Simulation summary

We ran r2SCAN meta-GGA on Au substituting for Si at the Σ13 (510)[001] symmetric tilt grain boundary in diamond-cubic Si (substituting on the most compressed Si site, charge 0, one solute atom per 1.51 nm²) (remark: not checked against measurements) and found that its ΔE_seg (bulk Si substitutional reference, negative = exothermic segregation) is -0.40 eV.